W(110) (clean surface), surface W atom (bonded to 10 W, and to N of the adsorbate; 0.1 Å above the adsorbate-free surface's top heavy atom; one of 2 alike) beside intact adsorbed SiMe2(NMe2)2, surface concentration Γ = 0.88 nm⁻²
functional: RPBE ΔSCF on r²SCAN+rVV10 geometries
remark: its lab check passed, but had no case like this; at best metastable, as a reacted form is lower
tungsten 4f7/2 electron binding energy below the Fermi level after calibration against a single experimental peak: 31.27 eV
W 4f7/2 BE shift from the substrate signal: -0.12 eV

amorphous indium-gallium oxide (2:1 In:Ga), O atom (bonded to 2 In and 1 Ga at 1.84 to 2.28 Å), quenched sample no. 1, free of defects
functional: HSE06 on r²SCAN geometries
remark: such values missed their lab check; a learned potential made the glass
C_Q(¹⁷O): 4.17 MHz

beta-ZrSi (Cmcm)
functional: r²SCAN + Boltzmann transport
remark: this method missed its lab check
λa at 295 K, electron mean free path from (ρλ)_a/ρph,a: 18.0 nm
EMFP at 295 K, ∥ b (ρλ product / phonon-limited resistivity): 16.9 nm
electron mean free path in the c direction at 295 K, as the ρλ product over the electron-phonon resistivity: 19.0 nm
current-weighted electron MFP along a at 295 K: 20.0 nm
current-weighted average electronic mean free path in the b direction at 295 K: 18.0 nm
λe along c (current-weighted, T = 295 K): 20.5 nm

pair of neutral K and Ca atoms in vacuum, lowest potential curve found, separated-atom asymptote set to zero
functional: scalar-relativistic r²SCAN
remark: not checked against measurements
V(r = 1.1 Å): 67.52 eV
V(r = 1.2 Å): 48.27 eV
V(r = 1.3 Å): 34.77 eV
V(r = 1.4 Å): 25.22 eV
V(r = 1.5 Å): 18.36 eV
V(r = 1.6 Å): 13.45 eV